DFT results

According to r2SCAN+SOC, AlZr₆Mg [No. 123] has an average DOS within approximately ±0.4 eV of the Fermi level of 0.887 states/eV per atom.

According to OFR2, a neutral Pd-site vacancy in Zn₂CuPd [No. 123] (32-atom simulation cell) has an average DOS within approximately ±0.4 eV of the Fermi level of 0.319 states/eV per atom.